Simulation summary

1. NbNiO4 (space group No. 13): r²SCAN V/N 10 Å^3/atom
2. MnLiF3 (space group No. 148): r²SCAN maximum site-projected spin moment 4.596 μB
3. OsRuAl4 (space group C2/m), neutral Ru-on-Os antisite, 36-atom cell: HSE06 calculated largest spacing between adjacent energy levels near the Fermi level 0.638 eV, calculated energy gap between occupied and unoccupied states 0.638 eV
4. ordered In0.5Al0.5P0.5As0.5 (space group No. 160), (11-20) surface plane, t_film = 10.3 Å: PBEsol (remark: doubtful: it includes the strain energy of another functional's geometry) E_surf 0.6 J m⁻²